Calculated properties

* ZrO<sub>2</sub>(-111) (monoclinic, clean surface), Cl atom (in Cl3Hf; bonded to Hf, and to Zr of the surface; Cl-Hf 2.52 Å, Cl-surface Zr 2.73 Å) of the adsorbed product of the step HfCl4 → HfCl3* + Cl*, surface coverage 0.75 nm⁻²: r2SCAN+rVV10 (remark: the product may have lower forms) height h above the top non-H atom of the adsorbate-free slab 1.6 angstrom